Computed values

formula	space group	case	theory	remark	smallest-magnitude principal value of the ⁹¹Zr hyperfine tensor [MHz]	zirconium-91 principal hyperfine coupling (intermediate in magnitude) [MHz]	largest-magnitude principal value of the ⁹¹Zr hyperfine tensor [MHz]
monoclinic zirconia	P2_1/c	Si substituting for Zr next to Nb substituting for Zr, charge 0, spin 1/2, about C1 symmetry, nucleus: Zr with 7 O at 2.03 to 2.31 Å, 3.94 Å from the atom with the most spin	HSE06	hardly checked against measurements for such a metal; the isotropic part is numerically unsure by about 3 MHz; the isotropic part lacks core polarization	-5.39	-5.48	-7.16
zirconium silicate	I4_1/amd	O monovacancy next to F substituting for O, charge -2, spin 1/2, about Cs symmetry, nucleus: Zr with 7 O at 2.23 to 2.79 Å and 1 Si at 2.52 Å, with the most spin	HSE06	hardly checked against measurements for such a metal; much of the isotropic part may be the PAW potential's error; the isotropic part is numerically unsure by about 3 MHz; the orbital term is left out, and may be large; the isotropic part lacks core polarization	59.7	68.7	115
HZO	Pc	W substituting for Hf, polar orthorhombic phase, Hf and Zr in alternate (001) planes, charge -1, spin 3/2, about C1 symmetry, nucleus: Zr with 7 O at 2.05 to 2.29 Å, 3.42 Å from the atom with the most spin	HSE06	hardly checked against measurements for such a metal; the isotropic part is numerically unsure by about 3 MHz; the isotropic part lacks core polarization	-3.66	-4.11	-4.73